Computed values

ZnNa₂B₆O₁₁ in #15 by DFT (r2SCAN) → electron effective mass at 16° from the a axis 0.61 m₀, effective mass of electrons in the plane perpendicular to that direction 0.64 m₀
AuCoLa₂ in #166 by DFT (r2SCAN) → formation energy -0.29 eV/atom
CdTlLiBr₄ in #11 by r²SCAN+rVV10 → calculated band-gap energy 3.49 eV
RbTl4I5 in Immm by r²SCAN shifted to the HSE06 gap with spin–orbit coupling → long-wavelength limit of the optical refractive index n_∞ 2.30, ε_∞ 5.27, index of refraction at 589 nm 2.52, long-wavelength birefringence 0.021, birefringence at 589 nm 0.047, direct absorption edge (α = 1 μm⁻¹) 2.57 eV